Q: What does hybrid DFT (HSE06) give for an O vacancy in amorphous InGaZnO4 of low density (5.53 g/cm³) (Fermi level at the conduction band minimum, against ½O2) (remark: a learned potential made the glass; not checked against measurements)?
A: The sample-to-sample standard deviation of E$_{form}$ at the most favourable site, charge state +2 is 0.17 eV and the sample-to-sample standard deviation of E$_{form}$ at the most favourable site, charge state 0 is 0.17 eV.